Computed values

| crystal | case | functional | remark | result |
|---|---|---|---|---|
| gas-phase reaction Ba(Me-amd)2 + H2O → Ba(OH)(Me-amd) + HMe-amd | Me-amd: N,N'-dimethylacetamidinato | transition-state theory on PBE0-D3(BJ) | not checked against measurements; the saddle lies below the separated products; the reactants first form a complex; the barrier from the reactants' complex may be much higher; at the collision or kT/h limit | log10 k$_{eff}$ (s⁻¹) per molecule at 100 Pa co-reactant pressure and 200 °C 7.0 |
| gas-phase reaction Ru(hfac)2(CO)2 + H2 → RuH(hfac)(CO)2 + Hhfac | hfac: hexafluoroacetylacetonato | transition-state theory on ωB97M-V | not checked against measurements; the saddle lies below the separated products; oxidative addition wasn't searched | log10 k$_{eff}$ (s⁻¹) per molecule at 100 Pa co-reactant pressure and 200 °C -4.5; log10 k$_{eff}$ (s⁻¹) per molecule at 100 Pa co-reactant pressure and 300 °C -3.1; log10 k$_{eff}$ (s⁻¹) per molecule at 100 Pa co-reactant pressure and 400 °C -2.1 |